First-principles data

Calculations on TiCpCl3 adsorbed on Al-terminated Al3Ti(110) precovered with 17.9 Ti per nm² (1.4 nm² of surface per periodic cell) with rev-vdW-DF2 (remark: the surface itself rearranges; the program warned about an electronic state; the layer rearranges into a lower form than its reference; an adsorbed state may be short-lived; it may split as it lands) yield a d_min(Ti_ads-Ti_surf) of 2.66 Å, a nearest-neighbour C_ads–Ti_surf distance of 2.51 Å, a nearest-neighbour Cl_ads–Ti_surf distance of 2.43 Å, a longest Ti-C bond length in the adsorbate of 2.43 Å, a maximum C–C bond distance in the adsorbate of 1.44 Å and a longest Ti-Cl bond length in the adsorbate of 2.79 Å.